TiGeSi (space group C2/c) | PET-OMat-S (machine-learned potential) | average volume per atom: 15.2 Å³/atom
Al2GaInO6 (space group R3, #146), (0001)-plane biaxial strain: +1% | SevenNet-l3i5+D3(BJ) (machine-learned potential) | E_strained − E_unstrained: 2.780 meV atom⁻¹ | avg. in-plane stress (+ = tension): 4.438 GPa
Ba2HfO6Pb (space group P4/mmm, #123) | SevenNet-l3i5 (machine-learned potential) | average volume per atom: 15.6 Å³/atom
ordered Sn0.4Ge0.6Se (space group C2/m, #12), (001)-plane biaxial strain: -2% | PBEsol | maximum first-shell bond length around tin: 2.944 angstrom | lattice strain perpendicular to the (001) planes: 1.459 %